Calculated properties

an O vacancy with added F near the interface of amorphous Al2O3 on amorphous InGaZnO4 (1.4 Å into the amorphous Al2O3 from interface 2) was studied in r2SCAN (remark: one site in one model; a nearby site is lower; a lower state of another sort isn't counted; a lower structure may be missing; not checked against measurements), where its binding energy versus interstitial F 4.2 Å into amorphous Al2O3, positive if bound, p-type limit with EF at the a-InGaZnO4 VBM equals 1.88 eV, its Eb(F) referenced to F interstitial 4.2 Å inside a-Al2O3, bound > 0, EF = midgap of a-InGaZnO4 equals 1.88 eV and its binding energy versus interstitial F 4.2 Å into amorphous Al2O3, positive if bound, n-type limit with EF at the a-InGaZnO4 CBM equals 1.88 eV.